Calculated properties

At the DFT (r2SCAN) level, K₃PdF₆ (space group P2₁/c, No. 14) shows a magnetization of 0.068 T.
According to r2SCAN+U+rVV10, KSn₂VCl₈ (space group P1̄, No. 2) has a magnetization of 0.073 T.
According to DFT (r2SCAN), Rb₃Ba₂CeO₆ (space group C2/m, No. 12) has a magnetization of 0.047 T and a degree of spin polarisation at the Fermi energy of -100 %.
At the r2SCAN+U level, cubic SrMn₇O₁₂ shows a magnetization of 1.54 T and a degree of spin polarisation at the Fermi energy of 100 %.
At the DFT (r2SCAN) level, Zr₃PdZn₈ (space group R3m, No. 160) shows a magnetization of 0.10 T and a degree of spin polarisation at the Fermi energy of 2 %.
At the r2SCAN+rVV10 level, CsPbPdCl₆ (space group C2, No. 5) shows a magnetization of 0.040 T.
At the DFT (r2SCAN) level, ordered Sr₀.₅Ca₀.₅ (space group P4/nmm, No. 129) shows a magnetization of 0.040 T and a degree of spin polarisation at the Fermi energy of -24 %.
According to DFT (r2SCAN), Ta4NbS8 (space group P63/mmc) has a magnetization of 0.073 T and a degree of spin polarisation at the Fermi energy of 20 %.
According to r2SCAN+rVV10, C₂₄H₂₄CoN₆O₄ (space group P1̄, No. 2) has a magnetization of 0.068 T.
At the DFT (r2SCAN) level, KNa₂IrO₄ (space group I4̄, No. 82) shows a magnetization of 0.20 T.
According to DFT (r2SCAN), ScFe₂B₂ (space group I4/mmm, No. 139) has a magnetization of 0.77 T and a degree of spin polarisation at the Fermi energy of 32 %.
According to r2SCAN+U, YMnGaO₅ (space group Pbam, No. 55) has a magnetization of 0.40 T.